Calculations on the (11-20) surface plane of CaMg6Y2 (P6/mmm) (13.5 Å thick film) with optB88-vdW (remark: doubtful: it includes the strain energy of another functional's geometry) yield a γ_surf of 0.9 J/m^2.
With hybrid DFT (HSE06), we obtain for the (101) surface plane of BaSr4Ca (P4/mmm) (13.3 Å thick film) an electron work function of 2.5 eV.
With DFT (LDA), we obtain for PdSnSe4 (C2/m) (remark: doubtful: it includes the strain energy of another functional's geometry) a ΔE_f of -0.3 eV atom⁻¹.
With DFT-PBEsol, we obtain for Zn4Cu3Ag (R-3m) a V/N of 13 Å³/atom.
With DFT (r2SCAN), we obtain for indium on the zinc site (InZn) in Pd7ZnSb2As2 (C2/m) (1-in-4 replacement) a density of states within about 0.4 eV of the Fermi energy of 0.409 states/eV per atom.
With DFT (r2SCAN), we obtain for hafnium on the calcium site (HfCa) in CaWO4 (I41/a) (10% Hf doping) a total spin magnetic moment of the cell of 2 μB.
Calculations on sodium on the palladium site (NaPd) (site 1 of 2) in alpha-NbPd3 (1-in-27 replacement) with r²SCAN+SOC yield a density of states within about 0.4 eV of the Fermi energy of 0.493 states/eV per atom.
Calculations on a neutral phosphorus-site vacancy (VP) in RaCd2P2 (I4/mmm) (25-atom supercell) with LC-ωPBE yield a calculated largest spacing between adjacent energy levels near the Fermi level of 3.043 eV and a calculated energy of the lowest unoccupied state relative to the highest occupied state of 0.000 eV.
Calculations on the (100) surface plane of Pd8SnAs2 (P-1) (8.9 Å thick film) with r²SCAN+D3(BJ)-ATM yield a density of states within about 0.2 eV of the Fermi energy of 0.404 states/eV per atom.
With MACE-MPA-0+D3(BJ) (machine-learned potential), we obtain for copper on the magnesium site (CuMg) in chalcopyrite MgSiAs2 (I-42d) (1-in-16 replacement) an energy of substitution of 1.5 eV.
With SevenNet-0+D3(BJ) (machine-learned potential), we obtain for a 2D form of ScSCl (Pmmn) (2-layer stack) a cleaving energy of 0.2 J/m^2.
With DFT (r2SCAN), we obtain for a neutral In vacancy in Ba9In4N (P-1) (28-atom cell, from the pure elements) a defect formation energy of 1.2 eV.
Calculations on fluorine on the sulfur site (FS) in WMoSSe3 (R3m) (1-in-4 replacement) with PBE0 (remark: doubtful) yield a total spin magnetic moment of the cell of 1 μB and a maximum local spin moment of 0.432 μB.
Calculations on a neutral Si vacancy (next to 2 Cu and 1 Si) in Ba3Cu2Si4 (C2/m) (27-atom cell) with DFT-PBEsol yield a density of states within about 0.4 eV of the Fermi energy of 0.575 states/eV per atom.
With DFT (r2SCAN), we obtain for Ta2NbW9 (Immm) a mass per unit volume of 17.90 g/cm³, a mean nearest-neighbour (NN) spacing of 2.764 angstrom, a lattice parameter along the a axis of 4.520 angstrom, a cell parameter along the b axis of 6.391 angstrom, a unit cell dimension c of 13.55 angstrom and an average distance between Ta and its 8 nearest neighbours of 2.768 angstrom.
Calculations on Cu4TlIn3Te8 (C2) with DFT (LDA) (remark: doubtful: it includes the strain energy of another functional's geometry) yield a ΔE_f of -0.1 eV atom⁻¹.